revTPSS gives CrVCN in Cm, no. 8 (remark: not the ground state) a density of states within about 0.4 eV of the Fermi level of 0.693 states/eV per atom and a largest spin moment on one atom of 1.639 μB.
PBE predicts that Ba₂LaFe₃O₉ in P-3m1, no. 164 has a density of states within about 0.4 eV of the Fermi level of 0.292 states/eV per atom, a spin polarisation near the Fermi level of -39.73 % and a largest spin moment on one atom of 2.833 μB.
PBE predicts that HfZrCr4N6 in P3m1 has a density of states within about 0.4 eV of the Fermi level of 0.384 states/eV per atom, a spin polarisation near the Fermi level of 12.53 % and a largest spin moment on one atom of 2.735 μB.
PBEsol gives Nb₂W₂Se₅Te₃ in P3m1, no. 156 (under biaxial strain of +1% in the (0001) plane) a density of states within about 0.4 eV of the Fermi level of 0.413 states/eV per atom.
r2SCAN gives Ga3Al3N5As in Cm (+2% biaxial strain in the (001) plane) a density of states within about 0.4 eV of the Fermi level of 0.033 states/eV per atom.
AM05 predicts that RuMoWTiO8 in Pm (on the lattice of HfMoWTiO8) has a density of states within about 0.4 eV of the Fermi level of 0.471 states/eV per atom.
r2SCAN predicts that Fe₆SnGe₂Si₃ in P3m1, no. 156 has a density of states within about 0.4 eV of the Fermi level of 0.598 states/eV per atom, a spin polarisation near the Fermi level of -14.47 % and a largest spin moment on one atom of 2.037 μB.
revPBE gives AlB₅As₆ in Amm2, no. 38 a density of states within about 0.4 eV of the Fermi level of 0.058 states/eV per atom.
PBEsol gives Nb₇Co₆ μ phase (under biaxial strain of +1% in the (0001) plane) a density of states within about 0.4 eV of the Fermi level of 1.058 states/eV per atom, an energy relative to the unstrained cell of 3.235 meV/atom and a mean in-plane stress, positive in tension of 3.882 GPa.
r2SCAN predicts that WSnSi in Cm, no. 8 has a density of states within about 0.4 eV of the Fermi level of 0.202 states/eV per atom.
GFN1-xTB (tight binding) predicts that Sn₂Si₆C₇Ge in P3m1, no. 156 (under biaxial strain of +0.8% in the (0001) plane) has a density of states within about 0.4 eV of the Fermi level of 0.046 states/eV per atom, an energy relative to the unstrained cell of 1.900 meV/atom and a mean in-plane stress, positive in tension of 2.829 GPa.
PBE predicts that In₂AsSb in P4mm, no. 99 (initial symmetry P4mm) (remark: doubtful) has a density of states within about 0.4 eV of the Fermi level of 0.368 states/eV per atom.
PBEsol predicts that Ni₂SnBi in P-6m2, no. 187 (pressurized to 8 GPa) has a density of states within about 0.4 eV of the Fermi level of 0.501 states/eV per atom.
LDA gives HfZrGe₂Se₈ in Pmm2, no. 25 (pressurized to 7.5 GPa) a density of states within about 0.4 eV of the Fermi level of 0.396 states/eV per atom.
PBEsol gives Pt₈GeSi₇ in Pm, no. 6 (under biaxial strain of -3% in the (100) plane) a density of states within about 0.4 eV of the Fermi level of 0.269 states/eV per atom, an energy relative to the unstrained cell of 25.37 meV/atom and a mean in-plane stress, positive in tension of -8.819 GPa.
LDA predicts that RbVMnO₆ in Imma, no. 74 (under biaxial strain of +1.5% in the (100) plane) has a density of states within about 0.4 eV of the Fermi level of 0.434 states/eV per atom, a spin polarisation near the Fermi level of 72.41 %, a largest spin moment on one atom of 0.804 μB, an energy relative to the unstrained cell of 4.888 meV/atom and a mean in-plane stress, positive in tension of 4.180 GPa.
AM05 gives MnFe2Pd9 in P4/mmm a density of states within about 0.4 eV of the Fermi level of 0.926 states/eV per atom, a spin polarisation near the Fermi level of -33.16 % and a largest spin moment on one atom of 3.883 μB.
r2SCAN predicts that MnFe₂Ni₉ in P4/mmm, no. 123 (under biaxial strain of +3% in the (110) plane) has a density of states within about 0.4 eV of the Fermi level of 0.552 states/eV per atom, a spin polarisation near the Fermi level of -46.29 % and a largest spin moment on one atom of 3.676 μB.
optB88-vdW predicts that NbMoS4 in P-3m1 (+0.8% biaxial strain in the (0001) plane) (remark: doubtful: the average over energy may be far from the value at the Fermi level itself, and can even change the other way) has a density of states within about 0.4 eV of the Fermi level of 0.360 states/eV per atom.
r2SCAN predicts that Fe₄Ta₂O₉ in P-3c1, no. 165 has a density of states within about 0.4 eV of the Fermi level of 0.415 states/eV per atom, a spin polarisation near the Fermi level of -100 % and a largest spin moment on one atom of 3.682 μB.
LDA gives RuCu4Al7 in Pmmm a density of states within about 0.4 eV of the Fermi level of 0.376 states/eV per atom.
PBE predicts that Pd2NiCd in Pmm2 (spins ferromagnetic) (remark: doubtful) has a density of states within about 0.4 eV of the Fermi level of 0.920 states/eV per atom and a spin polarisation near the Fermi level of -27.21 %.
PBE gives Hf₂ZrNbO₈ in Pmm2, no. 25 (remark: doubtful) a density of states within about 0.4 eV of the Fermi level of 0.258 states/eV per atom.
optB86b-vdW gives delta-molybdenum mononitride in P6₃mc, no. 186 a density of states within about 0.4 eV of the Fermi level of 0.390 states/eV per atom.
MS2 predicts that Ge8Si7C in Cm (at 2 GPa) has a density of states within about 0.4 eV of the Fermi level of 0.049 states/eV per atom.
PBE+D3(BJ) predicts that VSnS₃Se in P2₁/m, no. 11 (-1.5% [001] uniaxial strain) has a density of states within about 0.4 eV of the Fermi level of 0.566 states/eV per atom, a spin polarisation near the Fermi level of 46.06 %, a largest spin moment on one atom of 0.837 μB, an energy relative to the unstrained cell of 0.379 meV/atom and a uniaxial stress, positive in tension of -0.471 GPa.
SCAN predicts that Ni₂HgSn in P-6m2, no. 187 has a density of states within about 0.4 eV of the Fermi level of 0.569 states/eV per atom.
LDA predicts that pyrite-type iron ditelluride has a density of states within about 0.4 eV of the Fermi level of 0.368 states/eV per atom and an energy relative to the Pnnm structure of 50.89 meV/atom.
r2SCAN predicts that dicopper tin trisulfide in Cm, no. 8 (atomic ordering with Cm symmetry) has a density of states within about 0.4 eV of the Fermi level of 0.323 states/eV per atom and an energy relative to the Cc order of 71.38 meV/atom.
PBE predicts that Ba₂Mn₂Sb₂O in P6₃/mmc, no. 194 (-0.5% [0001] uniaxial strain) has a density of states within about 0.4 eV of the Fermi level of 0.345 states/eV per atom, a spin polarisation near the Fermi level of -22.55 %, a largest spin moment on one atom of 4.140 μB, an energy relative to the unstrained cell of 0.154 meV/atom and a uniaxial stress, positive in tension of -0.281 GPa.
LDA gives MoReSn2S8 in P3m1 a density of states within about 0.4 eV of the Fermi level of 0.243 states/eV per atom.
r²SCAN+D3(BJ) gives AlB₃P₄ in C2/m, no. 12 (remark: doubtful) a density of states within about 0.4 eV of the Fermi level of 0.133 states/eV per atom.